Computed values

compound; theory; remark; result
hexagonal MoSe₂(0001)/trigonal La₂O₃(0001) interface; r2SCAN+rVV10; -; "interface separation energy 0.36 J m⁻²; closest atomic contact across the interface 3.16 angstrom; potential step due to the interface dipole 0.05 eV"
GeSe on WSe2; r2SCAN+rVV10 with HSE06 band edges; this method failed a lab check: barrier for holes; valence-band offset (WSe₂ minus GeSe) -0.281 eV
Ba₃Ti/amorphous HfSiO₄; r2SCAN meta-GGA; "a learned potential made the glass; this method failed a lab check: effective work function on HfO₂"; effective work function of the metal on the dielectric 3.579 eV
TaPt3 on ZnTe(110); r2SCAN with HSE06 band edges; this method failed its lab check; "barrier height ΦBn 1.07 eV; barrier height ΦBp 0.89 eV"
tetragonal WSi₂(001)/monoclinic Y₂SiO₅(101̄) interface; r2SCAN+rVV10; -; "closest atomic contact across the interface 1.76 angstrom; potential step due to the interface dipole 0.53 eV"
Zr₃Ti/amorphous HfO₂; r2SCAN meta-GGA; "a learned potential made the glass; this method failed a lab check: effective work function on HfO₂"; effective work function of the metal on the dielectric 3.558 eV
AlAs0.375P0.625/In0.1875Al0.8125As0.5625P0.4375 on AlP0.8125Sb0.1875(110); HSE06 + SOC; -; "conduction-band offset (In₀.₁₈₇₅Al₀.₈₁₂₅As₀.₅₆₂₅P₀.₄₃₇₅ minus AlAs₀.₃₇₅P₀.₆₂₅) 0.085 eV; valence-band offset (AlAs₀.₃₇₅P₀.₆₂₅ minus In₀.₁₈₇₅Al₀.₈₁₂₅As₀.₅₆₂₅P₀.₄₃₇₅) -0.253 eV; calculated energy gap of AlAs₀.₃₇₅P₀.₆₂₅ 2.043 eV; calculated energy gap of In₀.₁₈₇₅Al₀.₈₁₂₅As₀.₅₆₂₅P₀.₄₃₇₅ 1.876 eV"
cubic LuRh₂(100)/M'-type GdTaO₄(001) interface; r2SCAN+rVV10; this method failed a lab check: work of separation; interface separation energy 2.25 J m⁻²
I-42d AgGaSe2(103) on I-42d CuGaTe2(103); HSE06 hybrid DFT; not checked against measurements; "valence-band offset (AgGaSe₂ minus CuGaTe₂) -0.83 eV; conduction-band offset (AgGaSe₂ minus CuGaTe₂) -0.64 eV"
Mo₃S₄ contact on AlN(0001); r2SCAN with HSE06 band edges; this method failed its lab check; "barrier height ΦBn 2.50 eV; barrier height ΦBp 3.11 eV"
amorphous Zr₀.₉Si₀.₁O₂ deposited on Ga₂AsP; dielectric-dependent PBE0; "a learned potential made the glass; this method failed its lab check"; calculated insulator bandgap Eg 5.698 eV
La₂Ni₃ contact on ZnTe(110); r2SCAN with HSE06 band edges; this method failed its lab check; "barrier height ΦBn 0.67 eV; barrier height ΦBp 1.29 eV"
Hf₂Pd contact on ZnO(101̄0); r2SCAN with HSE06 band edges; this method failed its lab check; "barrier height ΦBn -0.13 eV; barrier height ΦBp 2.63 eV"
LaOs₂ contact on GaN(101̄0); r2SCAN meta-GGA; -; specific interfacial energy 0.51 J m⁻²
B-type pentoxide-type Ta₂O₅(100)/Pt₃Sn(111) interface; r2SCAN+rVV10; -; interfacial separation 2.15 angstrom
Pt₃Te₄ contact on ZnO(101̄0); r2SCAN with HSE06 band edges; this method failed its lab check; "barrier height ΦBn 0.56 eV; barrier height ΦBp 1.94 eV"